Calculated properties

Formula & System & Theory & Remark & Binding energy of the Ti 2p3/2 photoemission line (zero at the Fermi level, calibrated using one measured line) [eV] \\
\hline
pristine (001) facet of C54-type TiSi₂ & surface Ti atom (bonded to 8 Si, and to F of the adsorbate; 0.1 Å above the adsorbate-free surface's top heavy atom) beside intact adsorbed MoF6, adsorbed at a surface density of 0.64 × 10¹⁴ per cm² & r²SCAN ΔSCF on r²SCAN+rVV10 geometries & its lab check passed, but had no case like this; the thin slab distorts; the surface is metastable, as it has a lower form; partly dissociated, with a bond stretched by over 18%; its calibration, in a metal, may not carry over; at best metastable, as a reacted form is lower; a bond of the surface opens & 454.21 \\
clean (100)-oriented TiN surface & surface Ti atom (bonded to 6 N; 2.2 Å below the surface's top heavy atom; one of 13 alike) & RPBE ΔSCF on r²SCAN+rVV10 geometries & its lab check passed, but had no case like this; its calibration, in a metal, may not carry over & 454.60 \\